First-principles data

r²SCAN run on (001) Hf4Sc6RbCsN12 surface (space group P2/m) (remark: may be polar) finished: E_surf = 1.98 J m-2
r²SCAN+rVV10 run on (001) Mn2Hg29Li4Se32 surface (space group Cmm2) finished: E_surf = 0.35 J m-2
r²SCAN run on (101) CuSrLiGeSe4 surface (space group I-4) finished: E_surf = 0.46 J m-2
r²SCAN run on tetragonal chalcocite (Cu2S), (103)-oriented surface finished: E_surf = 0.46 J m-2
r²SCAN run on Ta2MnAl3 (space group R-3m), (11-20) surface finished: E_surf = 2.17 J m-2
r²SCAN run on (10-10) ScAuO2 surface (space group P6_3/mmc) finished: E_surf = 0.86 J m-2
r²SCAN+rVV10 run on (10-11) NbTaK2Te4 surface (space group P-6m2) (remark: may be polar) finished: E_surf = 0.50 J m-2
r²SCAN+rVV10 run on (221) Be3Cd2Se5 surface (space group C2) finished: E_surf = 0.57 J m-2
r²SCAN+rVV10 run on PtPbBi (space group F-43m), (100) surface finished: E_surf = 0.77 J m-2
r²SCAN run on (001) AuCa4Sb2 surface (space group I-42d) finished: E_surf = 0.59 J m-2
r²SCAN run on (110) CdAg3O4 surface (space group P-43n) finished: E_surf = 0.87 J m-2
r²SCAN run on (210) Heusler MnCo2Ge surface finished: E_surf = 2.22 J m-2